Simulation summary

Within HSE06, a neutral Hf vacancy (next to 3 C and 1 N) in Hf2CN (R3m) (28-atom cell) is found to have a mean density of states in a window of roughly ±0.4 eV centred on EF of 0.181 states/eV per atom. A Fe dopant on a Mn site (FeMn) (site 1 of 2) in monoclinic Mn₃Rh₂Se₈ (C2/m, #12) (1-in-6 replacement) was studied in r2SCAN (remark: not the ground state; doubtful: the average over energy may be far from the value at the Fermi level itself, and can even change the other way), where its mean density of states in a window of roughly ±0.4 eV centred on EF equals 0.298 states/eV per atom and its spin polarisation in the vicinity of the Fermi level equals 34.00 %. Within r2SCAN+D3(BJ)-ATM, tetragonal CaZn₄Si₃ (P4/mmm, #123) is found to have a mean density of states in a window of roughly ±0.4 eV centred on EF of 0.170 states/eV per atom. Within r2SCAN+D3(BJ), a neutral vacant N site (VN) (next to 3 Sc and 3 Ti) in rhombohedral Sc₅Ti₃N₈ (R3̄m, #166) (32 atoms per supercell) is found to have a mean density of states in a window of roughly ±0.4 eV centred on EF of 0.273 states/eV per atom. triclinic Ca₅Li (P1̄, #2) was studied in r2SCAN (remark: doubtful), where its mean density of states in a window of roughly ±0.4 eV centred on EF equals 1.087 states/eV per atom. An Au dopant on a Ni site (AuNi) (site 2 of 2) in tetragonal Ni₂AgCuIn₈ (P422, #89) (1-in-4 replacement) was studied in AM05, where its mean density of states in a window of roughly ±0.4 eV centred on EF equals 0.433 states/eV per atom. Within LDA, orthorhombic La₂Al₂Ge (Cmcm, #63) is found to have a mean density of states in a window of roughly ±0.4 eV centred on EF of 0.646 states/eV per atom. Within rMS-RPBEl, orthorhombic Zr₂TiIr₂RhIn₃ (Amm2, #38) (remark: doubtful: the average over energy may be far from the value at the Fermi level itself, and can even change the other way) is found to have a mean density of states in a window of roughly ±0.4 eV centred on EF of 0.476 states/eV per atom.